Calculated properties

CPb3 (P-4m2) by PBE (remark: doubtful) -> ⟨v_F⟩ 5.635 10⁵ m/s
L12 Au3Cu by PBEsol -> ⟨v_F⟩ 8.215 10⁵ m/s
Co2PBr (P-6m2), -1.5% biaxial strain in the (0001) plane, other dimensions held by PBEsol -> ⟨v_F⟩ 2.187 10⁵ m/s, elastic strain energy 6.221 meV per atom, half-trace of the in-plane stress tensor (compression negative) -4.870 GPa
NbTiSi2 (Cmmm), on the lattice of HfTiSi2 by PBEsol (remark: doubtful) -> ⟨v_F⟩ 3.889 10⁵ m/s
AuCu3-type YIn3 by PW91 (remark: doubtful) -> ⟨v_F⟩ 6.688 10⁵ m/s
AsTe (P6_3/mmc), starting prototype: wurtzite by PBE -> ⟨v_F⟩ 5.498 10⁵ m/s, energy difference ΔE vs. the rock salt (B1) structure 171.2 meV per atom
ordered In0.5Ga0.5Se (P4/mmm) by PBE (remark: doubtful) -> ⟨v_F⟩ 7.848 10⁵ m/s
Ag2CuAl (P3m1) by SCAN (remark: doubtful) -> ⟨v_F⟩ 9.684 10⁵ m/s
AuZn3 (Pm-3m) by PBE -> ⟨v_F⟩ 12.12 10⁵ m/s, polycrystalline shear modulus in the Voigt-Reuss-Hill approximation 12.49 GPa, Young's modulus E in the Hill approximation 35.90 GPa, elastic stiffness constant C11 119.2 GPa, elastic stiffness constant C12 82.15 GPa, elastic stiffness constant C44 9.55 GPa
theta-CuGa2 (P4/mmm), +4.5% biaxial strain in the (001) plane by PBEsol (remark: doubtful) -> ⟨v_F⟩ 10.48 10⁵ m/s, elastic strain energy 24.93 meV per atom
TiCoPtCu (Pmmm), in the unit cell of TiCoPtAl by PBE -> ⟨v_F⟩ 3.328 10⁵ m/s, largest atomic spin magnetic moment 0.000 Bohr magnetons
ordered Ta0.5Nb0.5As0.5P0.5 (P3m1) by SCAN (remark: doubtful) -> ⟨v_F⟩ 3.147 10⁵ m/s